According to r²SCAN, PbCd2S3 (space group Imm2) (+3% uniaxial strain along [001]) has a longest distance from S to its first shell of neighbours of 2.807 Å and a mean transverse strain of -1.307 %. At the r²SCAN level, Sc2S2Te (space group Immm, #71) (+1.5% biaxial strain in the (100) plane) shows a longest distance from S to its first shell of neighbours of 2.610 Å and a strain normal to the (100) plane of -0.790 %. According to HSE06, SiS2 (space group Pna21) (+1.5% biaxial strain in the (001) plane) has a longest distance from S to its first shell of neighbours of 2.151 Å and a strain normal to the (001) plane of -0.280 %. At the GGA-PBEsol level, Ge4S2SeTe (space group Cm, #8) (at 2 GPa) shows a longest distance from S to its first shell of neighbours of 2.566 Å and a change in volume of -3.834 %. At the r²SCAN level, TiAgCuFr2S4 (space group C222, #21) (-2% uniaxial strain along [010]) shows a longest distance from S to its first shell of neighbours of 2.586 Å. According to r2SCAN+D3(BJ), Mo2S2SeTe (space group Cm, #8) (+1% biaxial strain in the (100) plane) has a longest distance from S to its first shell of neighbours of 2.428 Å and a strain normal to the (100) plane of -0.614 %. According to r2SCAN+D3(BJ), In4SeS3 (space group Cm, #8) (-1% biaxial strain in the (100) plane) has a longest distance from S to its first shell of neighbours of 2.524 Å and a strain normal to the (100) plane of 0.712 %. At the r²SCAN level, Pb6S5 (space group C2/m, #12) (+1% biaxial strain in the (001) plane) shows a longest distance from S to its first shell of neighbours of 3.007 Å and a strain normal to the (001) plane of -1.245 %. At the r²SCAN level, Cu2Te2S (space group C2/m, #12) (+3% biaxial strain in the (001) plane) shows a longest distance from S to its first shell of neighbours of 2.511 Å and a strain normal to the (001) plane of -4.280 %. At the r²SCAN level, Cu3PS4 (space group Pmn21) (-0.8% biaxial strain in the (001) plane) shows a longest distance from S to its first shell of neighbours of 2.310 Å and a strain normal to the (001) plane of 0.468 %. At the r²SCAN level, Pb2CdS3 (space group Immm, #71) (-0.8% biaxial strain in the (001) plane) shows a longest distance from S to its first shell of neighbours of 3.060 Å and a strain normal to the (001) plane of 0.636 %. According to HSE06+D3, S (space group Cmme, #67) (at 4 GPa) has a longest distance from S to its first shell of neighbours of 1.853 Å and a change in volume of -21.66 %. According to r2SCAN+D3(BJ), PtSn2S4Se2 (space group C2/m, #12) (+0.5% biaxial strain in the (100) plane) has a longest distance from S to its first shell of neighbours of 2.595 Å and a strain normal to the (100) plane of -0.706 %. At the HSE06+D3 level, HfS3 (space group P21/m, #11) (+2% uniaxial strain along [100]) shows a longest distance from S to its first shell of neighbours of 2.734 Å and a mean transverse strain of -0.253 %. According to r²SCAN, Au2SbAsS4 (space group P1) (-2% biaxial strain in the (010) plane) has a longest distance from S to its first shell of neighbours of 2.759 Å and a strain normal to the (010) plane of 1.766 %. At the r2SCAN+D3(BJ) level, Mo3S3Se2Te (space group Cm, #8) (+1.5% biaxial strain in the (001) plane) shows a longest distance from S to its first shell of neighbours of 2.428 Å and a strain normal to the (001) plane of -0.949 %. At the r²SCAN level, GaPOS3 (space group P1, #1) (+2.4% uniaxial strain along [001]) shows a longest distance from S to its first shell of neighbours of 2.289 Å and a mean transverse strain of -0.398 %. According to r²SCAN, ZrHf2S6 (space group Cm, #8) (+2% uniaxial strain along [100]) has a longest distance from S to its first shell of neighbours of 2.655 Å and a mean transverse strain of -0.881 %. At the r²SCAN level, emplectite BiCuS2 (at 4.5 GPa) shows a longest distance from S to its first shell of neighbours of 2.550 Å and a change in volume of -6.484 %. According to HSE06+D3, SiSSe (space group Ima2, #46) (at 4 GPa) has a longest distance from S to its first shell of neighbours of 2.119 Å and a change in volume of -20.73 %. At the r2SCAN+D3(BJ) level, Bi2S2Te (space group C2/m) (+1.5% uniaxial strain along [100]) shows a longest distance from S to its first shell of neighbours of 2.766 Å and a mean transverse strain of -0.530 %. At the rVV10 level, Ga3Tl3SeS2Te3 (space group P1, #1) (at 1 GPa) shows a longest distance from S to its first shell of neighbours of 2.284 Å and a change in volume of -7.557 %. At the HSE06 level, SnCu2BeSeS3 (space group P1, #1) (at 20 GPa) shows a longest distance from S to its first shell of neighbours of 2.335 Å and a change in volume of -16.50 %. According to r2SCAN+D3(BJ), SbS2 (space group C2/m, #12) (+0.5% biaxial strain in the (001) plane) has a longest distance from S to its first shell of neighbours of 2.726 Å and a strain normal to the (001) plane of -0.232 %.